DFT results

[r2SCAN with HSE06 band edges] CaBi2HfO6 (space group R3), substitutional N impurity at the O site, site 9b at 0.01 0.42 0.78: unpaired-spin count for q = +3 = 2, unpaired-spin count for q = +2 = 1, unpaired-spin count for q = +1 = 0.00, unpaired-spin count for q = -1 = 0.00
[DFT (r2SCAN)] rhombohedral perovskite BiAlO3, neutral vacant Al site, Al-rich: defect formation energy (no ionic relaxation) = 14.07 eV, Δμ_tot = 1 μ_B
[r2SCAN+rVV10] Rb2CeBr8 (space group C2/m): layer exfoliation energy = 7.3 meV/Å^2, energy cost per atom of exfoliating a layer = 54 meV/atom, exfoliation energy from a more stable stacking = 9.6 meV/Å^2, monolayer ionization energy = 7.36 eV, single-layer electron affinity = 5.87 eV
[r2SCAN+rVV10] InSbF4 (space group P21/c): theoretical electronic band gap of a single layer = 4.43 eV, theoretical minimum vertical band gap of the free-standing layer = 4.54 eV, theoretical energy gap of an isolated layer including spin–orbit effects = 4.38 eV
[r2SCAN with HSE06 band edges] ordered BeSe0.5S0.5 (space group I-42d), H in an interstitial position: ZPL (e⁻ capture at q = 0) = 2.28 eV, relaxation energy for electron capture in charge state 0 = 1.18 eV, mean phonon energy of the q → q − 1 electron-capture transition with q = 0 = 40 meV, lower-bound Huang-Rhys factor for capture of an electron by the defect with charge 0 = 29.2, classical energy barrier to non-radiative electron capture by the defect in charge state 0 = 0.26 eV, PL band maximum ħω_max for radiative capture of a CBM electron in charge state 0 = 1.10 eV
[DFT (r2SCAN)] La3Pd2ZnIn3 (space group P-62m), (10-10) slab, La termination above Pd: workfunction = 2.75 eV
[r2SCAN with HSE06 band edges] CsScMo2O8 (space group P-3m1), interstitial O: (2+/1+) CTL above the VBM = 0.50 eV, (2+/1+) CTL below the CBM = 4.71 eV, (1+/0) CTL above the VBM = 1.55 eV, (1+/0) CTL below the CBM = 3.65 eV, (0/1-) CTL above the VBM = 3.34 eV, (0/1-) CTL below the CBM = 1.87 eV
[r2SCAN with HSE06 band edges] MgCN2 (space group P6_3/mmc), substitutional S impurity at the N site: (1+/0) CTL above the VBM = 2.70 eV, (1+/0) CTL below the CBM = 2.27 eV, (0/1-) CTL above the VBM = 2.99 eV, (0/1-) CTL below the CBM = 1.98 eV, (1-/2-) CTL above the VBM = 4.25 eV, (1-/2-) CTL below the CBM = 0.72 eV